## MgSn$_{2}$O$_{5}$ (Cmcm), point defect N$_{\mathrm{O}}$, 8f site at (0, 0.31, 0.06)
r2SCAN with HSE06 band edges results
number of unpaired spins in charge state +1: 0.00
number of unpaired spins in charge state 0: 1
number of unpaired spins in charge state -1: 0.00

## Zn3O(SO4)2 (P21/m), C on O's site, site 2e at 0.63 0.25 0.26
r2SCAN with HSE06 band edges results
(2+/+) charge transition level above the VBM: 1.75 eV
(2+/+) charge transition level below the CBM: 3.87 eV
(+/0) charge transition level above the VBM: 2.39 eV
(+/0) charge transition level below the CBM: 3.23 eV
(0/-) charge transition level above the VBM: 4.04 eV
(0/-) charge transition level below the CBM: 1.58 eV

## A15 V3Si (Pm-3n), dilute P solute
r2SCAN results
remark: it replaces Si
dissolution enthalpy under solute-saturated conditions: 0.09 eV
volume change: -2.4 Å³ per solute atom

## CaSnO$_{2}$S(100) (P4mm), terminated by half a plane of SnOS, with CaO beneath
r2SCAN results
E − E$_{VBM}$ of occupied surface states: 0.52 eV
mean tensile surface stress (τ$_{11}$ + τ$_{22}$)/2: 0.7 N/m

## BiCr$_{3}$(BO$_{3}$)$_{4}$(11$\bar{2}$3) (R32), terminated by 2 O, with half a plane of O, B (out of BO) and 2 Cr beneath, from the bulk band edges
r2SCAN+U results
ionization potential (IP): 6.15 eV

## BaMg$_{2}$Bi$_{2}$(001) (I4/mmm), terminated by half a plane of Ba, with Bi beneath
r2SCAN+rVV10 results
vertical relaxation of surface barium (negative towards the centre of the slab): -0.81 Å

## MgZn$_{2}$Se$_{3}$ (Cc), point defect Mg$_{\mathrm{Zn}}$, 4a site at x = 0.0, y = 0.25, z = 0.5, growth conditions giving the lowest defect formation energy
r2SCAN with HSE06 band edges results
defect formation energy at mid-gap: 0.03 eV

## La$_{4}$Cu$_{3}$MoO$_{12}$(001) (P2$_{1}$/m), O-terminated, with La$_{2}$MoO$_{5}$ beneath, from the bulk band edges
HSE06 results
electron affinity: 3.50 eV

## Ti$_{2}$Fe$_{2}$RhIrAl$_{2}$(101) (P$\bar{4}$m2), terminated by 2 Ti, with RhIr beneath, from the bulk band edges
r2SCAN results
ionization potential (IP): 3.21 eV

## InP$_{0.378}$As$_{0.622}$ (F$\bar{4}$3m), disordered solid solution
HSE06 results
calculated SOC-corrected band gap: 0.70 eV
calculated bowing parameter b of the energy gap: 0.09 eV

## alpha-magnesium pyrovanadate, point defect Va$_{\mathrm{Mg}}$, 4e (0.31, 0.11, 0.18), under optimal growth conditions for forming this defect
r2SCAN with HSE06 band edges results
ΔE$_{f}$(q = +3) with the Fermi energy at the VBM: 2.06 eV
ΔE$_{f}$(q = +1) with the Fermi energy at the VBM: 2.12 eV
ΔE$_{f}$(q = -2) with the Fermi energy at the VBM: 7.44 eV

## Bi$_{3}$PdO$_{7}$ (C222$_{1}$)
r2SCAN results
enthalpy of formation: -0.99 eV atom⁻¹

## ZnBe$_{3}$Te$_{4}$ (P$\bar{4}$3m), point defect Te$_{\mathrm{i}}$, under the most favorable growth conditions for the defect
r2SCAN with HSE06 band edges results
remark: further charges may be stable
defect formation energy at mid-gap: 3.57 eV

## Cu$_{6}$Zn$_{3}$Sn$_{3}$Se$_{4}$S$_{8}$ (Cm)
r2SCAN results
enthalpy of formation: -0.53 eV atom⁻¹

## ordered Mg$_{0.2}$Cd$_{0.8}$Te (I$\bar{4}$m2), point defect Vac$_{\mathrm{Te}}$, Wyck. 2c, x/a = 0, y/b = 0.5, z/c = 0.25
HSE06 results
(2+/0) charge transition level above the VBM: 1.10 eV
(2+/0) charge transition level below the CBM: 0.76 eV
(0/2-) charge transition level above the VBM: 1.80 eV
(0/2-) charge transition level below the CBM: 0.06 eV

## NaNb3O8 (Ibam), (101) surface, ending in half a plane of O over O, from the bulk band edges
r2SCAN results
ionization potential (IP): 8.09 eV

## quartz (silicon dioxide) (P3$_{2}$21), (C$_{\mathrm{Si}}$–As$_{\mathrm{Si}}$) defect complex
HSE06 results
remark: the host may rearrange around As_Si–C_Si(-1); some electrons of C_Si(-2) may be the host's own; the host may rearrange around C_Si(-2)
complex binding energy for E$_{F}$ at the CBM (energy released on pairing): 1.14 eV

## zinc-blende boron nitride, Br diffusing interstitially, q=-1
r2SCAN results
remark: this method missed its lab check
three-dimensional diffusion barrier: 4.20 eV

## zinc aluminum telluride (ZnAl$_{2}$Te$_{4}$) (I$\bar{4}$), point defect Te$_{\mathrm{Zn}}$, under the most favorable growth conditions for the defect
r2SCAN+rVV10 with HSE06 band edges results
ΔE$_{f}$(q = +2) with the Fermi energy at the VBM: 0.56 eV
ΔE$_{f}$(q = +1) with the Fermi energy at the VBM: 0.75 eV
ΔE$_{f}$(q = 0) with the Fermi energy at the VBM: 1.40 eV
ΔE$_{f}$(q = -1) with the Fermi energy at the VBM: 2.90 eV
ΔE$_{f}$(q = -2) with the Fermi energy at the VBM: 4.44 eV

## monoclinic ZrO2 (P21/c), Al on Zr's site next to N on O's site
HSE06 results
metastable (2+/+) charge transition level above the VBM: 2.71 eV
metastable (2+/+) charge transition level below the CBM: 2.50 eV
metastable (-/2-) charge transition level above the VBM: 2.25 eV
metastable (-/2-) charge transition level below the CBM: 2.96 eV

## PbSnTe$_{2}$(0001) (R$\bar{3}$m), terminated by half a plane of Pb, with Te beneath, from the bulk band edges
HSE06 results
electron affinity: 3.19 eV

## Bi7Ta3O18 (P1), O vacancy, site 1a at 0.32 0.47 0.93
r2SCAN with HSE06 band edges results
remark: further charges may be stable
300 K emission peak width (FWHM) for capture of a VBM hole by the 0 charge state: 0.49 eV

## LaAgZnAs$_{2}$(11$\bar{2}$0) (P3m1), LaAgZnAs$_{2}$-terminated, with LaAgZnAs$_{2}$ beneath
r2SCAN results
γ$_{surf}$: 0.75 J/m²

## Ge$_{2}$SbS$_{3}$(100) (P2$_{1}$/m), S-terminated, with Ge beneath
r2SCAN+rVV10 results
γ$_{surf}$: 0.30 J/m²

## C2H9BKN (P21/c)
r2SCAN+rVV10 results
exfoliation energy per unit area: 10.6 meV Å⁻²
exfoliation energy per atom: 9 meV per atom
single-layer ionization energy (IE): 4.67 eV
electron affinity of the monolayer: 0.58 eV

## La$_{2}$NiCuGe$_{4}$(113) (Amm2), Cu-terminated, with Ge beneath
r2SCAN results
work function Φ: 3.71 eV

## Sc$_{2}$GeTe$_{4}$ (C2/m), point defect Ga$_{\mathrm{Ge}}$, under the most favorable growth conditions for the defect
r2SCAN+rVV10 with HSE06 band edges results
ΔE$_{f}$(q = 0) with the Fermi energy at the VBM: 0.84 eV
ΔE$_{f}$(q = -1) with the Fermi energy at the VBM: 1.02 eV

## Sr2InNbO6 (P21/c), Li on Sr's site
r2SCAN with HSE06 band edges results
(+/0) charge transition level above the VBM: 0.87 eV
(+/0) charge transition level below the CBM: 4.40 eV
(0/-) charge transition level above the VBM: 0.90 eV
(0/-) charge transition level below the CBM: 4.38 eV

## In$_{6}$WO$_{12}$ (R$\bar{3}$), point defect O$_{\mathrm{i}}$
HSE06 results
ZPL position for electron capture by a center of charge +1: 2.35 eV
reorganisation energy λ for electron capture by a centre of charge +1: 1.45 eV
emission peak energy for radiative electron capture in charge state +1: 0.90 eV
emission FWHM at 300 K for electron capture in charge state +1: 0.88 eV

## zinc-blende ZnTe, N diffusing interstitially, q=0, unpaired electrons: 1
r2SCAN results
remark: The search reached its limit of time before it had tried every likely hop, so a lower path is likelier than usual
three-dimensional migration energy: 0.80 eV

## HfO2 (Pca21), Hf vacancy
HSE06 results
remark: v_Hf can rearrange into a lower defect
total magnetization for charge state q = -2: 0 Bohr magnetons

## ordered GeTe$_{0.8}$S$_{0.2}$(010) (Imm2), Ge-terminated, with Te beneath, from the bulk band edges
HSE06 results
electron affinity: 3.86 eV